Ti2ZrPb3O9 (Pm, no. 6); DFT (LDA) (remark: doubtful: it includes the strain energy of another functional's geometry); formation energy: -2.72 eV atom⁻¹